{"formula": "TiN: the TiN(001) surface with 1 N, 1 O and 2 H added, structure bcee9a", "xc": "PBEsol", "E_rel (start = 0) [eV]": 1.94}
{"formula": "SiC: 4H-SiC with 2 Al and 1 C added, and 3 Si removed, in charge state −2, structure e4d4e6", "xc": "PBEsol", "E_rel (start = 0) [eV]": 0.00}
{"formula": "HfO2: polar orthorhombic HfO2 with 3 O removed, in charge state +2, structure 701f74", "xc": "PBEsol", "E_rel (start = 0) [eV]": 0.54}
{"formula": "Si(001) slab with an additional 1 As, 2 P and 2 H (config. 651009)", "xc": "PBEsol", "E_rel (start = 0) [eV]": 0.55}
{"formula": "Ge: germanium with 1 B, 1 C and 1 H added, and 2 Ge removed, structure b6e12f", "xc": "PBEsol", "E_rel (start = 0) [eV]": -0.43}
{"formula": "InP: InP with 2 N added, and 2 In and 1 P removed, structure d3e2cf", "xc": "r2SCAN meta-GGA", "E_rel (start = 0) [eV]": -0.53}
{"formula": "BN: monolayer hexagonal BN with 1 B, 1 F and 1 O added, and 2 N removed, structure c453f4", "xc": "PBEsol", "E_rel (start = 0) [eV]": 0.17}
{"formula": "GaN: GaN with 3 N removed, in charge state +2, structure 4b7682", "xc": "PBEsol", "E_rel (start = 0) [eV]": -0.16}
{"formula": "Al2O3: α-Al2O3 with 1 C and 1 H added, and 1 Al and 2 O removed, in charge state +2, structure f322ee", "xc": "PBEsol", "E_rel (start = 0) [eV]": -1.10}
{"formula": "Ru: the Ru(0001) surface with 4 N added, structure ea2a1c", "xc": "PBEsol", "E_rel (start = 0) [eV]": -2.42}
{"formula": "MoS2: monolayer MoS2 with 2 O and 1 H added, and 1 Mo removed, structure 59eac7", "xc": "PBEsol", "E_rel (start = 0) [eV]": 0.27}
{"formula": "InSe: monolayer InSe with 2 O and 1 H added, and 1 In and 1 Se removed, structure fe48e6", "xc": "r2SCAN meta-GGA", "E_rel (start = 0) [eV]": -0.37}